Task: estimate the DFT-LDA result for a substitutional Zn impurity at the Al site in Ni₂AlO₄ (#141) (on 1 of 4 sublattice sites).
Answer: N(E) within ~0.4 eV of E_F 0.542 states/eV per atom, spin polarisation of the electronic states near the Fermi level 75.75 %, total magnetization of the cell 10.99 Bohr magnetons and highest spin magnetic moment among all atomic sites 1.037 Bohr magnetons